Calculated properties

Q: What does BEEF-vdW give for a (001) slab of orthorhombic hafnium tungsten titanium oxide HfW2TiO8 in Immm (3.4 Å film) (remark: doubtful: it includes the strain energy of another functional's geometry)?
A: The surface energy σ is 1.3 J m-2.

Q: What does PET-OMat-S (machine-learned potential) give for orthorhombic Co4V2Si3Ge in Amm2?
A: The B_0 is 181 GPa.

Task: estimate the r²SCAN-L result for a neutral O interstitial in trigonal LaGeI in P-3m1 (24-atom cell).
Answer: density of states within about 0.4 eV of the Fermi energy 0.251 states/eV per atom

Q: What does r²SCAN give for a neutral O interstitial in orthorhombic calcium tin selenide Ca3SnSe4 in Cmmm (32-atom cell)?
A: The greatest distance moved by any host atom is 0.488 Å.

Q: What does PBEsol+D3(BJ) give for N substituting for S (next to 4 Cd) in tetragonal ordered Cd0.8Zn0.2S in I-4 (20% N)?
A: The calculated maximum bandgap in the neighbourhood of the Fermi energy is 0.963 eV and the calculated occupied-unoccupied gap is 0.000 eV.

Q: What does DFT-LDA give for Au substituting for Cu in stannite Cu2HgSnSe4 in I-42m (1 in 8) (remark: doubtful: it includes the strain energy of another functional's geometry)?
A: The substitutional energy is 0.7 eV.

Q: What does SCAN+rVV10 give for Hf8Sn in I4/mmm (remark: doubtful: it includes the strain energy of another functional's geometry)?
A: The ΔH_f is -0.1 eV per atom.

Q: What does HSE give for the (11-20) surface of AgIn3 in P-6m2 (6.5 Å film) (remark: doubtful)?
A: The density of states within about 0.2 eV of the Fermi energy is 0.314 states/eV per atom.

Task: estimate the r²SCAN result for a neutral Rh vacancy (12-fold site) in SrRh6SiAs3 in P-6m2 (33-atom cell, from the pure elements).
Answer: ΔE_f 1.5 eV

Q: What does GGA-PBEsol give for Cu substituting for Cd (site 3 of 3) in Cd3Ga2HfO8 in P1 (1 in 6) (remark: doubtful: it relaxed to a cell whose proportions differ from the given one's by over 8%)?
A: The substitutional energy is 1.4 eV.

Task: estimate the GGA-PBEsol result for Tl2Cu2ZrS4 in C2/m.
Answer: arithmetic mean of the Voigt and Reuss shear moduli 25.04 GPa, Young's modulus (Voigt–Reuss–Hill average) 64.91 GPa, isotropic Poisson ratio (VRH) 0.296, longitudinal acoustic velocity (polycrystalline average) 3.542 km s⁻¹ and speed of sound (shear waves, polycrystal) 1.906 km s⁻¹

Q: What does vdW-DF3-opt1 give for a (100) slab of tetragonal yttrium scandium indium nitride YScIn2N4 in I-4m2 (11.8 Å film)?
A: The calculated E_g (direct) is 1.045 eV.

Q: What does r²SCAN give for a sheet of monoclinic mercury platinum chloride HgPtCl6 in C2/m (2 layers)?
A: The ionization potential is 6.9 eV.

Q: What does r²SCAN+D4 give for a (10-10) slab of trigonal strontium calcium oxide Sr2CaO3 in P-3m1 (6.1 Å film)?
A: The electron affinity (EA) is 1.8 eV.

Q: What does HSE give for a (001) slab of tetragonal titanium molybdenum carbide Ti4MoC4 in I4/m (8.6 Å film)?
A: The vacuum work function is 4.0 eV.

Q: What does HSE give for Sb substituting for As (next to 1 As) in orthorhombic ordered In0.5Al0.5As in Amm2 (1 in 18)?
A: The substitutional energy is 0.1 eV.

Q: What does mBEEF give for Rh substituting for Sn in NiAs-type SnCu in P63/mmc (1 in 16) (remark: doubtful: it includes the strain energy of another functional's geometry)?
A: The substitutional energy is 1.4 eV.

Task: estimate the TASK result for Pb substituting for Bi in rhombohedral strontium bismuth aluminum oxide SrBi2Al2O7 in R32 (1 in 8).
Answer: calculated maximum bandgap in the neighbourhood of the Fermi energy 3.728 eV and calculated occupied-unoccupied gap 1.082 eV

Q: What does r²SCAN+D3(BJ) give for Ge substituting for In (site 1 of 4) in triclinic indium aluminum arsenide In2AlAs3 in P1 (1 in 12) (remark: doubtful: it includes the strain energy of another functional's geometry)?
A: The substitutional energy is 1.5 eV.

Task: estimate the vdW-DF result for the (100) surface of In2Al3P2As3 in C2 (18.2 Å film).
Answer: calculated energy gap 1.3 eV

Q: What does mBEEF give for a (100) slab of orthorhombic ordered Mg0.75Zn0.25O in Imm2 (3.5 Å film)?
A: The calculated energy gap is 2.8 eV.

Task: estimate the r²SCAN+rVV10 result for Cr substituting for Si in Ba3SiO5 in I4/mcm (1 in 4).
Answer: net spin magnetisation per cell 2 μ_B and largest atomic spin magnetic moment 1.558 μ_B

Q: What does r²SCAN+SOC give for the (100) surface of Y5PtS4 in I4/mmm (7.8 Å film)?
A: The vacuum work function is 3.0 eV.

Task: estimate the HSE result for a neutral H interstitial in NbPt6Sn in P4/mmm (32-atom cell, from the pure elements) (remark: doubtful: it includes the strain energy of another functional's geometry).
Answer: ΔE_f 0.9 eV